Calculated properties

PBEsol predicts that magnesium indium telluride (MgIn2Te4) in P-42m has a ΘD (elastic) of 163.1 K.
PBEsol predicts that sodium silver iodide (Na2AgI3) in Immm has a ΘD (elastic) of 152.1 K.
r²SCAN predicts that In3PAsSb in Cm has a ΘD (elastic) of 245.6 K.
PBEsol predicts that Mg2HgZnSe4 in I-42m has a ΘD (elastic) of 208.4 K.
rigid-ion Morse (force field) gives Mg4SnSiO8 in F-43m a ΘD (elastic) of 566.5 K.
PBEsol predicts that Sr3SeTe2 in P-3m1 has a ΘD (elastic) of 226.2 K.
r²SCAN predicts that Mg2Zn2S3Te in Cmmm has a ΘD (elastic) of 387.8 K.
PBEsol gives indium gallium aluminum nitride (InGa2Al2N5) in I-4m2 a ΘD (elastic) of 609.0 K.
PBEsol gives Ti2N2O in Cmc21 a ΘD (elastic) of 415.4 K.
PBEsol gives BSi2P in I-42d a ΘD (elastic) of 794.8 K.
PET-OMAD-S (machine-learned potential) predicts that lanthanum vanadium oxide (LaVO4) in I41/a (C2/c starting geometry) has a ΘD (elastic) of 337.0 K.
PBEsol predicts that intermetallic Pt2AuIn in P4/mmm has a ΘD (elastic) of 256.1 K.
PBEsol gives TeSeO4 in C2221 a ΘD (elastic) of 249.5 K.
PET-OMAD-S (machine-learned potential) predicts that indium aluminum phosphide (InAl5P6) in C222 has a ΘD (elastic) of 447.9 K.
revPBE0 predicts that LaAgO3 in Ama2 has a ΘD (elastic) of 372.8 K.
PBEsol gives WVZrSnS8 in P-1 a ΘD (elastic) of 288.8 K.
HSE06 gives ruthenium germanide (RuGe2) in I4/mcm a ΘD (elastic) of 416.1 K.
HSE06 gives intermetallic Zr3In in Pmmm a ΘD (elastic) of 286.7 K.
PBEsol gives intermetallic ScZr3 in P4/mmm a ΘD (elastic) of 267.8 K.
PBEsol predicts that AgCd2GaTe4 in I-42m has a ΘD (elastic) of 172.1 K.
r²SCAN predicts that ordered TiP0.25Sb0.75 in Cmmm has a ΘD (elastic) of 361.3 K.
PBEsol gives iridium magnesium aluminum boride (Ir4Mg4AlB) in C2/m a ΘD (elastic) of 320.6 K.
PBEsol gives InAlBSb3 in Pmn21 a ΘD (elastic) of 270.8 K.
PBEsol gives GaGeSb in P-3m1 a ΘD (elastic) of 264.3 K.